Computed values

Ba$_{5}$Mn$_{4}$O$_{21}$Y$_{8}$ (I4/m), gap: HSE06, wavelength: 589, thickness: 500 by r²SCAN+U with independent particles and HSE06's gap -> absorption coefficient at 589 nm 0.00 per μm, maximum theoretical power conversion efficiency (PCE) of a solar absorber layer 500 nm thick 0.4 %, independent-particle electronic dielectric constant 3.99, Abbe number 34.2